Computed values

Within LAK on r2SCAN geometries, an O atom (bonded to 2 In and 2 Ga; 3.08 Å from the defect) at an O vacancy with one H 2.7 Å away (charge -1; as H on metal; the missing O was bonded to 1 In, 1 Ga and 1 Zn; the metals nearest to the vacant site are Zn at 1.8 Å, In at 1.8 Å, In at 2.8 Å, In at 2.9 Å and Ga at 3.1 Å) in amorphous In-Ga-Zn-O (In:Ga:Zn = 4:2:3) (remark: such values missed their lab check; a learned potential made the glass; metals trap two of the electrons, and in HSE06 such forms are almost never as stable as charge +1; the sign means little, as η is near 1) is found to have a nuclear quadrupole coupling constant C_Q of ¹⁷O of 1.74 MHz.

An O atom (bonded to 4 Zn; 2.80 Å from the defect) at an O vacancy holding one H (charge -1; as H on metal; the missing O was bonded to 4 Zn; nearest metals Zn at 1.9 Å, Zn at 1.9 Å, Zn at 2.0 Å, Zn at 2.5 Å and In at 3.0 Å) in amorphous In-Zn oxide (In:Zn = 1:5) was studied in HSE06 on r2SCAN geometries (remark: such values missed their lab check; a learned potential made the glass; it may ionize in a larger cell; metals trap two of the electrons, and in HSE06 such forms are almost never as stable as charge +1), where its nuclear quadrupole coupling constant C_Q of ¹⁷O equals 4.50 MHz.

Within HSE06 on r2SCAN geometries, an O atom (bonded to 1 In and 2 Ga; 3.35 Å from the defect) at interstitial H (charge -1; as H on metal; nearest metals Ga at 1.6 Å, Zn at 2.7 Å, Ga at 3.1 Å, Ga at 3.2 Å and Zn at 3.3 Å) in amorphous In-Ga-Zn oxide (In:Ga:Zn = 1:4:1) (remark: such values missed their lab check; a learned potential made the glass; usually not the lowest form at this charge) is found to have a nuclear quadrupole coupling constant C_Q of ¹⁷O of 4.65 MHz.

Within HSE06 on r2SCAN geometries, an O atom (bonded to 3 Ga; 3.51 Å from the defect) at interstitial H (charge -1; as a hydroxyl; nearest metals Zn at 2.5 Å, Zn at 2.5 Å, Ga at 2.6 Å, Ga at 2.6 Å and Ga at 2.9 Å) in amorphous In-Ga-Zn-O (In:Ga:Zn = 1:2:1) (remark: such values missed their lab check; a learned potential made the glass; metals trap two of the electrons, and in HSE06 such forms are almost never as stable as charge +1; includes a lasting rearrangement of the glass) is found to have a nuclear quadrupole coupling constant C_Q of ¹⁷O of 5.09 MHz.

Within LAK on r2SCAN geometries, an O atom (bonded to 2 Ga and 1 Zn; 3.22 Å from the defect) at an O vacancy (charge 0; the missing O was bonded to 2 In, 1 Ga and 1 Zn; nearest metals In at 1.7 Å, Ga at 1.8 Å, Zn at 2.2 Å, In at 2.4 Å and In at 3.4 Å) in amorphous In-Ga-Zn-O (In:Ga:Zn = 3:2:1) (remark: such values missed their lab check; a learned potential made the glass) is found to have a nuclear quadrupole coupling constant C_Q of ¹⁷O of 4.44 MHz.

An O atom (bonded to 3 In and 1 Ga; 3.07 Å from the defect) at an O vacancy holding one H (charge -1; as H on metal; the missing O was bonded to 2 In and 2 Ga; nearest metals Ga at 1.9 Å, In at 2.1 Å, In at 2.2 Å, Ga at 2.3 Å and Ga at 3.6 Å) in amorphous indium gallium oxide with an atomic In:Ga ratio of 1:1 was studied in HSE06 on r2SCAN geometries (remark: such values missed their lab check; a learned potential made the glass; metals trap two of the electrons, and in HSE06 such forms are almost never as stable as charge +1; the sign means little, as η is near 1), where its nuclear quadrupole coupling constant C_Q of ¹⁷O equals 2.08 MHz.

Within r²SCAN, an O atom (bonded to 2 In, 1 Ga and 1 Zn; 2.89 Å from the defect) at an O vacancy with one H 2.8 Å away (charge -1; as H on metal; the missing O was bonded to 2 Ga and 2 Zn; the metals nearest to the vacant site are Ga at 1.5 Å, Ga at 1.6 Å, Zn at 2.5 Å, Zn at 2.8 Å and Ga at 3.6 Å) in amorphous InGaZnO4 of low density (5.24 g/cm³) (remark: such values missed their lab check; a learned potential made the glass; metals trap two of the electrons, and in HSE06 such forms are almost never as stable as charge +1) is found to have a nuclear quadrupole coupling constant C_Q of ¹⁷O of -2.04 MHz and a quadrupole asymmetry parameter η of 0.66.

An O atom (bonded to 3 Ga; 3.81 Å from the defect) at interstitial H (charge -1; as H on metal; nearest metals Ga at 1.7 Å, Ga at 1.9 Å, Ga at 2.7 Å, Ga at 3.3 Å and Ga at 3.4 Å) in amorphous gallium zinc oxide with an atomic Ga:Zn ratio of 5:1 was studied in HSE06 on r2SCAN geometries (remark: such values missed their lab check; a learned potential made the glass; usually not the lowest form at this charge), where its nuclear quadrupole coupling constant C_Q of ¹⁷O equals 5.89 MHz.

An O atom (bonded to 2 In and 2 Zn at 1.92 to 2.23 Å) in amorphous indium zinc oxide with an atomic In:Zn ratio of 1:2 (non-defective cell, melt-quench realization 4) was studied in r²SCAN (remark: such values missed their lab check; a learned potential made the glass), where its nuclear quadrupole coupling constant C_Q of ¹⁷O equals -1.67 MHz and its quadrupole asymmetry parameter η equals 0.81.

An O atom (bonded to 3 Ga at 1.83 to 1.94 Å) in amorphous indium gallium oxide with an atomic In:Ga ratio of 1:2 (non-defective cell, melt-quench realization 6) was studied in HSE06 on r2SCAN geometries (remark: such values missed their lab check; a learned potential made the glass), where its nuclear quadrupole coupling constant C_Q of ¹⁷O equals 6.62 MHz.

An O atom (bonded to 2 Ga; 1.42 Å from the defect) at interstitial H (charge +1; as a hydroxyl; nearest metals Ga at 2.3 Å, Ga at 2.5 Å, In at 2.5 Å, Ga at 2.6 Å and Ga at 3.0 Å) in amorphous In-Ga oxide (In:Ga = 1:5) was studied in HSE06 on r2SCAN geometries (remark: such values missed their lab check; a learned potential made the glass), where its nuclear quadrupole coupling constant C_Q of ¹⁷O equals -5.09 MHz.

Within r²SCAN, an O atom (bonded to 4 In at 2.14 to 2.21 Å) in amorphous indium zinc oxide with an atomic In:Zn ratio of 5:1 (non-defective cell, melt-quench realization 6) (remark: such values missed their lab check; a learned potential made the glass) is found to have a nuclear quadrupole coupling constant C_Q of ¹⁷O of 2.27 MHz and a quadrupole asymmetry parameter η of 0.60.

Within r²SCAN, an O atom (bonded to 3 In and 1 Zn; 3.13 Å from the defect) at an O vacancy holding one H (charge +1; as H on metal; the missing O was bonded to 2 In and 1 Ga; nearest metals Ga at 2.0 Å, In at 2.3 Å, In at 2.7 Å, Zn at 3.7 Å and Ga at 3.8 Å) in amorphous In-Ga-Zn-O (In:Ga:Zn = 10:1:1) (remark: such values missed their lab check; a learned potential made the glass; the sign means little, as η is near 1) is found to have a nuclear quadrupole coupling constant C_Q of ¹⁷O of 2.79 MHz and a quadrupole asymmetry parameter η of 0.94.

Within r²SCAN, an O atom (bonded to 3 In and 1 Zn; to 2 In and 1 Zn without the defect; 2.82 Å from the defect) at an O vacancy holding two H (charge +2; as one H on metal and a hydroxyl; the missing O was bonded to 2 In and 2 Zn; nearest metals In at 1.9 Å, Zn at 2.1 Å, Zn at 2.2 Å, In at 2.6 Å and Zn at 3.7 Å) in amorphous In-Ga-Zn-O (In:Ga:Zn = 5:1:3) (remark: such values missed their lab check; a learned potential made the glass; the sign means little, as η is near 1) is found to have a nuclear quadrupole coupling constant C_Q of ¹⁷O of 2.38 MHz and a quadrupole asymmetry parameter η of 0.90.

An O atom (bonded to 1 Ga and 2 Zn; 3.07 Å from the defect) at an O vacancy (charge 0; the missing O was bonded to 2 Ga and 1 Zn; nearest metals Ga at 1.5 Å, Ga at 1.6 Å, Zn at 1.6 Å, Zn at 3.7 Å and Ga at 3.8 Å) in amorphous gallium zinc oxide with an atomic Ga:Zn ratio of 2:1 was studied in HSE06 on r2SCAN geometries (remark: such values missed their lab check; a learned potential made the glass; the sign means little, as η is near 1), where its nuclear quadrupole coupling constant C_Q of ¹⁷O equals 3.87 MHz.

Within LAK on r2SCAN geometries, an O atom (bonded to 2 Ga and 2 Zn; 3.36 Å from the defect) at an O vacancy (charge +2; the missing O was bonded to 3 Ga and 1 Zn; nearest metals Ga at 2.1 Å, Ga at 2.3 Å, Ga at 2.3 Å, Zn at 2.4 Å and Ga at 3.0 Å) in amorphous In-Ga-Zn-O (In:Ga:Zn = 1:3:2) (remark: such values missed their lab check; a learned potential made the glass) is found to have a nuclear quadrupole coupling constant C_Q of ¹⁷O of 0.63 MHz.

Within HSE06 on r2SCAN geometries, an O atom (bonded to 2 In and 1 Zn; 2.73 Å from the defect) at an O vacancy holding two H (charge 0; as two H on metals; the missing O was bonded to 3 In and 1 Zn; nearest metals In at 2.0 Å, Zn at 2.1 Å, In at 2.2 Å, In at 2.3 Å and Zn at 3.6 Å) in amorphous In-Ga-Zn-O (In:Ga:Zn = 2:1:2) (remark: such values missed their lab check; a learned potential made the glass) is found to have a nuclear quadrupole coupling constant C_Q of ¹⁷O of 3.11 MHz.

An O atom (bonded to 1 In and 2 Ga; 2.77 Å from the defect) at interstitial H (charge -1; as a hydroxyl; nearest metals Ga at 2.5 Å, In at 2.6 Å, In at 2.7 Å, Ga at 2.8 Å and In at 3.5 Å) in amorphous indium gallium oxide with an atomic In:Ga ratio of 2:1 was studied in HSE06 on r2SCAN geometries (remark: such values missed their lab check; a learned potential made the glass; it may ionize in a larger cell; metals trap two of the electrons, and in HSE06 such forms are almost never as stable as charge +1; the sign means little, as η is near 1), where its nuclear quadrupole coupling constant C_Q of ¹⁷O equals 3.58 MHz.

Within r²SCAN, an O atom (bonded to 4 In; 3.48 Å from the defect) at an O vacancy holding one H (charge +1; as H on metal; the missing O was bonded to 2 In and 2 Zn; nearest metals Zn at 2.2 Å, Zn at 2.3 Å, In at 2.3 Å, In at 2.6 Å and In at 3.0 Å) in amorphous indium zinc oxide with an atomic In:Zn ratio of 2:1 (remark: such values missed their lab check; a learned potential made the glass) is found to have a nuclear quadrupole coupling constant C_Q of ¹⁷O of -1.97 MHz and a quadrupole asymmetry parameter η of 0.52.

An O atom (bonded to 1 In and 2 Ga; 3.21 Å from the defect) at interstitial H (charge +1; as a hydroxyl; nearest metals Zn at 2.3 Å, Zn at 2.5 Å, Zn at 2.8 Å, Ga at 3.1 Å and Zn at 3.1 Å) in amorphous In-Ga-Zn oxide (In:Ga:Zn = 3:1:2) was studied in LAK on r2SCAN geometries (remark: such values missed their lab check; a learned potential made the glass), where its nuclear quadrupole coupling constant C_Q of ¹⁷O equals 5.36 MHz.

Within HSE06 on r2SCAN geometries, an O atom (bonded to 1 In and 2 Zn; 3.57 Å from the defect) at an O vacancy holding one H (charge -1; as H on metal; the missing O was bonded to 2 In and 2 Zn; nearest metals Zn at 1.5 Å, In at 1.7 Å, Zn at 2.1 Å, In at 2.5 Å and In at 3.5 Å) in amorphous In-Ga-Zn-O (In:Ga:Zn = 2:1:3) (remark: such values missed their lab check; a learned potential made the glass; it may ionize in a larger cell; metals trap two of the electrons, and in HSE06 such forms are almost never as stable as charge +1) is found to have a nuclear quadrupole coupling constant C_Q of ¹⁷O of 3.29 MHz.

An O atom (bonded to 1 In and 3 Zn; 2.90 Å from the defect) at an O vacancy (charge +2; the missing O was bonded to 1 In and 3 Zn; nearest metals Zn at 2.4 Å, In at 2.4 Å, Zn at 2.5 Å, Zn at 2.7 Å and Zn at 2.9 Å) in amorphous indium zinc oxide with an atomic In:Zn ratio of 1:3 was studied in HSE06 on r2SCAN geometries (remark: such values missed their lab check; a learned potential made the glass), where its nuclear quadrupole coupling constant C_Q of ¹⁷O equals 3.42 MHz.

An O atom (bonded to 2 In and 2 Ga at 1.85 to 2.33 Å) in amorphous In-Ga-Zn-O (In:Ga:Zn = 3:1:1) (non-defective cell, melt-quench realization 8) was studied in HSE06 on r2SCAN geometries (remark: such values missed their lab check; a learned potential made the glass), where its nuclear quadrupole coupling constant C_Q of ¹⁷O equals 2.03 MHz.

An O atom (bonded to 3 Ga; 3.96 Å from the defect) at interstitial H (charge -1; as a hydroxyl; nearest metals Ga at 2.4 Å, Ga at 2.4 Å, Ga at 2.5 Å, Ga at 3.0 Å and Ga at 3.2 Å) in amorphous Ga2O3 was studied in HSE06 on r2SCAN geometries (remark: such values missed their lab check; a learned potential made the glass; metals trap two of the electrons), where its nuclear quadrupole coupling constant C_Q of ¹⁷O equals 5.67 MHz.

An O atom (bonded to 2 Ga and 2 Zn; to 2 Ga and 1 Zn without the defect; 3.81 Å from the defect) at an O vacancy (charge +2; the missing O was bonded to 1 Ga and 3 Zn; nearest metals Ga at 2.2 Å, Zn at 2.7 Å, Zn at 2.8 Å, Zn at 2.8 Å and Zn at 3.1 Å) in amorphous gallium zinc oxide with an atomic Ga:Zn ratio of 1:1 was studied in r²SCAN (remark: such values missed their lab check; a learned potential made the glass; includes a lasting rearrangement of the glass; the sign means little, as η is near 1), where its nuclear quadrupole coupling constant C_Q of ¹⁷O equals 4.99 MHz and its quadrupole asymmetry parameter η equals 0.90.

Within LAK on r2SCAN geometries, an O atom (bonded to 1 In and 2 Ga; 3.29 Å from the defect) at an O vacancy (charge +2; the missing O was bonded to 2 In and 2 Ga; nearest metals Ga at 2.2 Å, Ga at 2.3 Å, In at 2.3 Å, In at 2.4 Å and Ga at 3.6 Å) in amorphous indium gallium oxide with an atomic In:Ga ratio of 3:1 (remark: such values missed their lab check; a learned potential made the glass; the sign means little, as η is near 1) is found to have a nuclear quadrupole coupling constant C_Q of ¹⁷O of -4.83 MHz.

Within LAK on r2SCAN geometries, an O atom (bonded to 1 Ga and 2 Zn; 1.81 Å from the defect) at interstitial H (charge +1; as a hydroxyl; nearest metals Zn at 2.3 Å, Ga at 2.6 Å, Ga at 2.7 Å, In at 2.9 Å and Zn at 2.9 Å) in amorphous In-Ga-Zn-O (In:Ga:Zn = 1:1:4) (remark: such values missed their lab check; a learned potential made the glass) is found to have a nuclear quadrupole coupling constant C_Q of ¹⁷O of 4.01 MHz.

An O atom (neighbours In at 2.05 Å (which has 4 O), In at 2.14 Å (4 O), In at 2.24 Å (6 O), In at 2.51 Å (6 O); 1.92 Å from the defect) at an O vacancy with one H 3.8 Å away (charge -1; as H on metal; the missing O was bonded to 3 In; the metals nearest to the vacant site are In at 1.8 Å, In at 1.9 Å, In at 2.2 Å, In at 3.5 Å and In at 3.5 Å) in amorphous form of In2O3 was studied in LAK on r2SCAN geometries (remark: such values missed their lab check; a learned potential made the glass; it may ionize in a larger cell; metals trap two of the electrons, and in HSE06 such forms are almost never as stable as charge +1), where its nuclear quadrupole coupling constant C_Q of ¹⁷O equals 3.69 MHz and its quadrupole asymmetry parameter η equals 0.33.

An O atom (bonded to 2 In and 1 Zn; 3.95 Å from the defect) at interstitial H (charge -1; as H on metal; nearest metals Zn at 1.7 Å, In at 1.9 Å, Zn at 2.2 Å, Zn at 3.3 Å and Zn at 3.3 Å) in amorphous In-Ga-Zn-O (In:Ga:Zn = 5:1:6) was studied in HSE06 on r2SCAN geometries (remark: such values missed their lab check; a learned potential made the glass; usually not the lowest form at this charge), where its nuclear quadrupole coupling constant C_Q of ¹⁷O equals 3.33 MHz.

An O atom (bonded to 2 Ga and 1 Zn; 3.02 Å from the defect) at an O vacancy (charge 0; the missing O was bonded to 2 Ga and 2 Zn; nearest metals Ga at 1.5 Å, Zn at 1.6 Å, Zn at 2.3 Å, Ga at 2.7 Å and Ga at 3.5 Å) in amorphous In-Ga-Zn-O (In:Ga:Zn = 1:3:6) was studied in HSE06 on r2SCAN geometries (remark: such values missed their lab check; a learned potential made the glass), where its nuclear quadrupole coupling constant C_Q of ¹⁷O equals 5.78 MHz.

Within r²SCAN, an O atom (bonded to 1 In, 1 Ga and 2 Zn; 2.50 Å from the defect) at interstitial H (charge -1; as H on metal; nearest metals Ga at 1.7 Å, Zn at 2.2 Å, In at 2.2 Å, Zn at 2.8 Å and In at 3.1 Å) in amorphous In-Ga-Zn-O (In:Ga:Zn = 1:1:2) (remark: such values missed their lab check; a learned potential made the glass; usually not the lowest form at this charge) is found to have a nuclear quadrupole coupling constant C_Q of ¹⁷O of 2.17 MHz and a quadrupole asymmetry parameter η of 0.61.